Na14Zn2S9 (space group P-3, trigonal) by DFT-r2SCAN => n-type DOS effective mass 0.31 m0, effective density of states in the conduction band at 300 K 4.2e+18 cm⁻³, ΔE to next CB 1.38 eV, mh* 6.3 m0, DOS effective mass m*_DOS (holes) 9.9 m0, NV (300 K) 7.8e+20 cm⁻³
Li2LaCeS4 (space group P2/m, monoclinic) by DFT-r2SCAN => NV (300 K) 1.4e+21 cm⁻³, splitting between the top valence band and the next same-spin band 1.83 eV, ΔE to VB top of opposite spin 1.87 eV
Ta2WRu (space group Fm-3m, cubic) by DFT-r2SCAN => bulk elastic modulus 268 GPa
Rh8AuB5 (space group C2/m, monoclinic) by DFT-r2SCAN => nearest-neighbour bond length d(Rh–B) 2.04 Å, nearest-neighbour bond length d(Rh–Au) 2.81 Å